Calculated properties

Formula & Space group & System & Theory & Result \\
\hline
ScTiIr & P-62m, hexagonal & (10-10) facet, 9.4 Å film & r2SCAN meta-GGA & work function 3.38 eV \\
Ta2NbW5 & Pmm2, orthorhombic & neutral tungsten antisite on the tantalum site (12-fold site), 32-atom cell & SOGGA & density of states within about 0.4 eV of the Fermi level 0.763 states/eV per atom \\